DFT results

- Al-doped rutile TiO$_{2}$ with 2 Al replacing Ti and 1 O vacancy per 16 formula units, epitaxial (101) film at 50% of the coherent strain on RuO$_{2}$, lowest in energy of the configurations tested, P1, referred to ideal rutile axes: PBEsol on r2SCAN+rVV10 geometries (remark: not checked against measurements; the rutile cell can't hold a distortion that may lower it; for one orientation of the dopants) avg. Al Born effective charge (BEC, aa component) 3.94 e, site-averaged b-axis Born effective charge of aluminum 3.90 e, mean Z*$_{cc}$(Al) 3.46 e, avg. Ti Born effective charge (BEC, aa component) 5.58 e, site-averaged b-axis Born effective charge of titanium 5.48 e, mean Z*$_{cc}$(Ti) 7.11 e
- Al-doped anatase TiO$_{2}$ with 2 Al substituting for Ti and 1 oxygen vacancy per 8 formula units, lowest arrangement found, (101) film at +2% biaxial strain, space group P-1, the ideal anatase cell's axes: PBEsol on r2SCAN+rVV10 geometries (remark: not checked against measurements; for one orientation of the dopants) avg. Al Born effective charge (BEC, aa component) 3.40 e, site-averaged b-axis Born effective charge of aluminum 2.77 e, mean Z*$_{cc}$(Al) 3.65 e, avg. Ti Born effective charge (BEC, aa component) 5.21 e, site-averaged b-axis Born effective charge of titanium 5.09 e, mean Z*$_{cc}$(Ti) 4.84 e